Computed values

1. Hf2NiSi2 [No. 127]: vdW-DF-cx (remark: doubtful: it includes the strain energy of another functional's geometry) E_f -0.80 eV per atom
2. ordered Mg0.5Hg0.5Se(010) [No. 8], thickness t = 10.7 Å: r2SCAN meta-GGA surface energy 0.36 J m⁻²